First-principles data

Within r2SCAN, tetragonal LiAuGa$_{2}$S$_{4}$ [I-4] is found to have an in-plane (ab) hole effective mass of 2.0 m0 and a hole mass parallel to the c-axis of 4.2 m0. Within r2SCAN, monoclinic Ca$_{2}$ZrSi$_{4}$O$_{12}$ [P2$_{1}$/m] is found to have an out-of-plane hole effective mass (⊥ ab) of 2.4 m0, an a-axis hole effective mass of 7.2 m0 and a b-axis hole effective mass of 12 m0.